Calculated properties

Crystal, Case, Method, Remark, Result
"o-HfO2 (Pca2₁, polar)", "0% biaxially strained (111) film, homogeneous polarization reversal, O ions traversing the metal planes, Pbcm path", DFT (PBEsol), not checked against measurements, switching barrier 173.4 meV per formula unit; spontaneous polarization (half the charge switched along c) 67.7 μC/cm²
Gd-doped wurtzite Al0.83Sc0.17N with Gd on 4.17% of cation sites, "stress-free, single Al38Sc8Gd2N48 special quasirandom structure, collective polarization reversal through the hexagonal-BN-like intermediate", DFT (r2SCAN), not checked against measurements, "switching barrier 183.3 meV per formula unit; energy of the reversed state relative to the start, with the dopants left in place 0.7 meV per formula unit"
"La,Ge-codoped polar orthorhombic (Pca2_1) Hf0.5Zr0.5O2 with La on 6.25% and Ge on 3.12% of the cation sites and compensating vacancies on 1.56% of the O sites", "fully relaxed, one Zr15Hf14La2GeO63 SQS, uniform switching through the tetragonal P4_2/nmc structure", HSE06 on r²SCAN+rVV10 geometries, not checked against measurements; includes an atom's hop to another site, switching barrier 36.8 meV per formula unit
polar orthorhombic Hf0.5Zr0.5O2 (space group Pca2_1) with 3.12% of the cations replaced by Sc and 3.12% by Ta, "unstressed, a single quasi-random Hf15Zr15ScTaO64 supercell, uniform P reversal in which polar and spacer layers trade places", DFT-LDA, not checked against measurements; another path to the same state is lower, switching barrier 137.3 meV per formula unit